r²SCAN on HSE06 geometries gives the point defect Au_Si in zinc blende SiGe in F-43m, #216 (an ordered alloy, charge +1, spin 1, about C1 symmetry, nucleus: Ge with 3 Si at 2.38 to 2.42 Å and 1 Au at 2.50 Å, 2.5 Å from the atom with the most spin) (remark: the ground state is unsure) a net spin within the atom's Voronoi cell of 0.174 electrons. r²SCAN with semicore states gives an In atom (bonded to 5 O at 2.03 to 2.26 Å) in amorphous In-Ga-Zn oxide (In:Ga:Zn = 3:2:1) (defect-free, quenched sample 4) (remark: such values missed their lab check, which had only other elements; a learned potential made the glass) a quadrupole coupling constant C_Q of ¹¹⁵In of 235 MHz. PBE0-D3(BJ)//ωB97X-D3(BJ) predicts that the gas-phase addition MoOCl4 + HBr → Mo(OH)BrCl4 (remark: not checked against measurements) has a H(products) − H(reactants) at 298 K of 61.5 kJ mol⁻¹. r²SCAN+rVV10 predicts that the reaction H2S → SH* + H* (dissociative adsorption) on GaN(10-10) surface, no adsorbates or surface termination groups (0.99 nm² slab cell) has a ΔE_ZPE of the product state, referenced to the separated reactants of 0.17 eV. r²SCAN ΔSCF on r²SCAN+rVV10 geometries predicts that an O atom (in C3H7O; bonded to C, and to Si of the surface) of reacted iPrOH (split into C3H7O (on Si) and H (on N)) on clean (0001) surface of β-Si3N4 (adsorbed at an areal density of 0.67/nm²) (remark: its lab check passed, but had no case like this; the surface is metastable, as it has a lower form; other products may be lower) has an O 1s BE (vs. E_vac of the adsorbate-free surface, one-point calibration to experiment) of 536.97 eV. HSE06-D3(BJ)//r²SCAN+rVV10 predicts that the ligand transfer O* + SO2Cl2 → O-SO2Cl* + Cl*, which hands Cl to a top Y atom (originally bonded to 5 O) on bare bixbyite Y2O3(111) (1.94 nm² cell) (remark: not checked against measurements) has a ΔE_ads before reaction (negative if bound) of -1.28 eV and a reaction energy referenced to the separated reactants of -2.64 eV. r²SCAN on HSE06 geometries predicts that the point defect Cd_Si in alpha-quartz SiO2 in P3221, #154 (q = +1, S = 3/2, approximately C1 symmetry) (remark: a lower, rearranged state exists) has a total spin population on the Cd atoms of 0.01 electrons, a total spin population on the O atoms of 3.01 electrons and a total spin population on the Si atoms of -0.02 electrons. DFT-HSE06 predicts that the point defect Ni_Ti in anatase (TiO2) (charge +1, spin 1/2, about Cs symmetry, nucleus: O with 1 Ni at 1.88 Å and 2 Ti at 1.96 to 1.99 Å, 2.6 Å from the atom with the most spin, mean of 2 alike) (remark: a lower, rearranged state exists) has a principal component of A(¹⁷O) with the smallest absolute value of -1.77 MHz, a ¹⁷O A-tensor eigenvalue of intermediate magnitude of -2.88 MHz, a ¹⁷O HFC principal value Aii (greatest in magnitude) of -20.9 MHz and a core-polarization contribution to the ¹⁷O isotropic hyperfine coupling constant of 4.44 MHz.